With r2SCAN, we obtain for interstitial Na at the perfect screw dislocation in SiC (F-43m) (Burgers vector 1/2⟨110⟩, line along ⟨110⟩, core structure: glide set, reconstructed with a double period, one defect per 12.3 Å of line) (remark: not checked against measurements) a Fermi level above the bulk VBM at which the defect at the core changes between charge states +3 and +1 of 0.40 eV, a Fermi level above the bulk VBM at which the defect at the core changes between charge states +1 and 0 of 0.89 eV and a Fermi level above the bulk VBM at which the defect at the core changes between charge states 0 and -1 of 1.56 eV. Calculations on Bi_P at the In core of the 90° Shockley partial dislocation in InP (F-43m) (Burgers vector 1/6⟨112⟩, line along ⟨110⟩, glide plane (111), core structure: glide set, with the double-period reconstruction, one defect per 16.7 Å of line) with r2SCAN (remark: not checked against measurements; includes the potential of a charged line, which depends on the cell) yield a Fermi level above the bulk VBM at which the defect at the core changes between charge states +2 and 0 of 0.74 eV.